First-principles data

According to r2SCAN, marcasite-type osmium diantimonide has a lowest optical-branch frequency at the BZ center (negative for an imaginary mode) of 98.77 cm^-1.

According to SevenNet-0+D3(BJ) (machine-learned potential), lutetium orthoaluminate (space group R3c, #161) has a lowest optical-branch frequency at the BZ center (negative for an imaginary mode) of 107.4 cm^-1.

According to PBE, a two-dimensional crystal of indium(II) telluride has a lowest optical-branch frequency at the BZ center (negative for an imaginary mode) of 31.12 cm^-1.

According to MACE-MPA-0+D3(BJ) (machine-learned potential), ZrAl2CaO6 (space group R32, #155) has a lowest optical-branch frequency at the BZ center (negative for an imaginary mode) of -208.9 cm^-1.